CdNpO4 (space group Cmmm) by DFT (r2SCAN) -> magnetic moment 0.00 μB per atom
Ni₅SrAs₃ (space group Cmcm), (1 3 1) slab, NSP calculation by DFT (r2SCAN) -> surface energy 1.23 J/m²
CsCl-type OsSi, (2 1 0) slab by DFT (r2SCAN) -> work function 4.85 eV
MgFeTi(PO4)3 (space group R3c) by r²SCAN+U -> free path beyond which half of the heat is carried at 300 K by the Boltzmann equation in r2SCAN+U 35.2 nm, share of the heat-carrying phonons' scattering that is by four-phonon collisions at 300 K by the Boltzmann equation in r2SCAN+U 15.5 %